{"compound": "NO adsorbed on TiN(111) terminated by a complete O layer on the sites of the next N layer", "system": "coverage 1.08 per nm², intact", "method": "vdW-DF2", "remark": "not checked against measurements; an idealized termination; a bond of the surface opens", "adsorption energy (negative if bound) [eV]": -1.59}
{"compound": "AlCl3 on amorphous HfO2 with 6.7 OH/nm²", "system": "coverage 0.84 per nm², intact", "method": "RPBE-D3//r2SCAN+rVV10", "remark": "not checked against measurements; one small patch, and a learned potential made the glass; counts from the monomer, though the vapour can be largely dimers; a bond of the surface opens", "adsorption energy (negative if bound) [eV]": -2.47}
{"compound": "tricarbonyl(1,3-cyclohexadiene)ruthenium adsorbed on α-cristobalite SiO2(101) with 4.9 single silanols per nm²", "system": "coverage 0.61 per nm², intact", "method": "HSE06-D3//r2SCAN+rVV10", "remark": "the same calculation in r2SCAN+rVV10 missed its lab check", "adsorption energy (negative if bound) [eV]": -0.73}
{"compound": "SiCl4 adsorbed on Si0.5Ge0.5(100)-(2×1), with one Cl on each dimer atom", "system": "coverage 0.82 per nm², intact", "method": "RPA@PBEsol//r2SCAN+rVV10", "remark": "not checked against measurements; one random arrangement of the alloy", "adsorption energy (negative if bound) [eV]": -0.24}
{"compound": "RhF5 on MnP-type RhSi(011), Si-terminated, in the b < a < c axis setting", "method": "r2SCAN+rVV10//rev-vdW-DF2", "remark": "the same calculation in rev-vdW-DF2 missed its lab check", "adsorption energy (negative if bound) [eV]": -7.40, "formation energy (against Rh(s), HF(g) and H2(g)) [eV]": -0.83}
{"compound": "HCl adsorbed on Si(100)-(2×1), with one F on each dimer atom", "system": "coverage 0.85 per nm², intact", "method": "HSE06-D3//r2SCAN+rVV10", "remark": "not checked against measurements", "adsorption energy (negative if bound) [eV]": -0.22}
{"compound": "fluorine adatom on fluorine-precovered iridium (111) (13.6 × 10¹⁴ preadsorbed atoms/cm²)", "system": "1.03 nm² cell", "method": "RPBE//rev-vdW-DF2", "remark": "the same calculation in rev-vdW-DF2 missed its lab check on clean surfaces", "adsorption energy (negative if bound) [eV]": -2.92, "change in adsorption energy from the clean surface (positive if weaker) [eV]": 0.27}
{"compound": "SiMe3(NEt2) adsorbed on Ru(0001), with a quarter layer of O in hcp hollows (2×2)", "system": "coverage 0.99 per nm², intact", "method": "rev-vdW-DF2", "remark": "not checked against measurements", "adsorption energy (negative if bound) [eV]": -1.07}
{"compound": "HCHO on Pt(111)", "method": "RPBE//rev-vdW-DF2", "remark": "the same calculation in rev-vdW-DF2 missed its lab check", "adsorption energy (negative if bound) [eV]": 0.12, "formation energy (against CH4(g), H2O(g) and H2(g)) [eV]": 2.49}
{"compound": "OH(ads) on clean Cu(111)", "system": "coverage 1.14 per nm², intact", "method": "rev-vdW-DF2", "remark": "the same calculation in r2SCAN+rVV10 missed its lab check", "adsorption energy (negative if bound) [eV]": -3.18}
{"compound": "Zr(NMe2)4 adsorbed on bare anatase TiO2(101)", "system": "coverage 0.52 per nm², intact", "method": "rev-vdW-DF2//r2SCAN+rVV10", "remark": "not checked against measurements; partly dissociated, with a bond stretched by over 18%", "adsorption energy (negative if bound) [eV]": -3.05}
{"compound": "clean p(2×2) Ge(100) with tilted (buckled) surface dimers and adsorbed SiH2Cl2", "system": "coverage 0.78 per nm², intact", "method": "RPBE-D3//r2SCAN+rVV10", "remark": "the same calculation in r2SCAN+rVV10 missed its lab check; at best metastable, as a reacted form is lower in r2SCAN+rVV10", "adsorption energy (negative if bound) [eV]": -0.35}
{"compound": "ring fragment cyclo[CH(SiCl3)CHCHCHCH] bound to the Si-terminated (111) surface of C54-type TiSi2", "method": "rev-vdW-DF2", "remark": "this method missed its lab check", "adsorption energy (negative if bound) [eV]": -0.78, "formation energy (against HCl(g), SiH4(g), CH4(g) and H2(g)) [eV]": 2.66}
{"compound": "Ta(NMe2)5 adsorbed on fluorinated α-Al2O3(0001), with 15.3 bridging F per nm²", "system": "coverage 0.73 per nm², intact", "method": "HSE06-D3//r2SCAN+rVV10", "remark": "not checked against measurements", "adsorption energy (negative if bound) [eV]": -0.80}
{"compound": "atomic H adsorbed on bare GaN(10-10)", "system": "coverage 1.01 per nm²", "method": "HSE06-D3//r2SCAN+rVV10", "remark": "not checked against measurements", "adsorption energy (negative if bound) [eV]": -2.98, "adsorption energy (against half a free H2 molecule) [eV]": -0.72}
{"compound": "Zn(C2H5)2 adsorbed on Mo(110) precovered with 8.0 Cl per nm²", "system": "1.12 nm² cell", "method": "optB88-vdW//rev-vdW-DF2", "remark": "the same calculation in rev-vdW-DF2 missed its lab check on clean surfaces; the layer rearranges into a higher form than its reference, and a lower one may exist", "adsorption energy (negative if bound) [eV]": -0.52}
{"compound": "tricarbonyl(1,3-cyclohexadiene)ruthenium adsorbed on bare Co(0001)", "system": "coverage 1.19 per nm², intact", "method": "r2SCAN+rVV10", "remark": "this method missed its lab check", "adsorption energy (negative if bound) [eV]": -2.82}
{"compound": "CH3CHCH2 on Ni(111)", "method": "optB88-vdW//rev-vdW-DF2", "remark": "the same calculation in rev-vdW-DF2 missed its lab check", "adsorption energy (negative if bound) [eV]": -1.04, "formation energy (against CH4(g) and H2(g)) [eV]": 1.76}
{"compound": "CO adsorbed on the Ni/Si termination of NiSi(111)", "method": "RPBE//rev-vdW-DF2", "remark": "the same calculation in rev-vdW-DF2 missed its lab check", "adsorption energy (negative if bound) [eV]": -0.68, "formation energy (against CH4(g), H2O(g) and H2(g)) [eV]": 2.04}
{"compound": "MoF6 adsorbed on Si-terminated hexagonal MoSi2(10-11)", "method": "optB88-vdW//rev-vdW-DF2", "remark": "the same calculation in rev-vdW-DF2 missed its lab check; the surface itself rearranges", "adsorption energy (negative if bound) [eV]": -2.14, "formation energy (against Mo(s), HF(g) and H2(g)) [eV]": -4.01}
{"compound": "NO* on the N-terminated ε-TaN(10-11) surface", "method": "RPBE//rev-vdW-DF2", "remark": "the same calculation in rev-vdW-DF2 missed its lab check", "adsorption energy (negative if bound) [eV]": -3.59, "formation energy (against NH3(g), H2O(g) and H2(g)) [eV]": 0.50}
{"compound": "HBr on pristine freestanding graphene", "system": "coverage 0.77 per nm², intact", "method": "rev-vdW-DF2//r2SCAN+rVV10", "remark": "not checked against measurements", "adsorption energy (negative if bound) [eV]": -0.17}
{"compound": "AlMe3 adsorbed on bare α-MoO3(010)", "system": "coverage 0.77 per nm², intact", "method": "rev-vdW-DF2//r2SCAN+rVV10", "remark": "not checked against measurements; the gap nearly closes, so it's sensitive to the cell and method; counts from the monomer, though the vapour can be largely dimers; at best metastable, as a reacted form is lower in r2SCAN+rVV10", "adsorption energy (negative if bound) [eV]": -0.79}
{"compound": "AlMe2Cl adsorbed on hydroxylated β-Ga2O3(010), with 5.8 terminal OH and 5.8 bridging OH per nm²", "system": "coverage 0.73 per nm², intact", "method": "r2SCAN+rVV10", "remark": "not checked against measurements; counts from the monomer, though the vapour can be largely dimers", "adsorption energy (negative if bound) [eV]": -2.04}
{"compound": "atomic H adsorbed on bare wurtzite ZnO(10-10)", "system": "coverage 0.75 per nm²", "method": "RPBE-D3//r2SCAN+rVV10", "remark": "not checked against measurements; a self-trapped state could be lower; the gap nearly closes, so it's sensitive to the cell and method", "adsorption energy (negative if bound) [eV]": -2.62, "adsorption energy (against half a free H2 molecule) [eV]": -0.33}
{"compound": "AlI3 adsorbed on Al/Ir-terminated IrAl(110)", "method": "rev-vdW-DF2", "remark": "this method missed its lab check", "adsorption energy (negative if bound) [eV]": -3.26, "formation energy (against Al(s), HI(g) and H2(g)) [eV]": -5.98}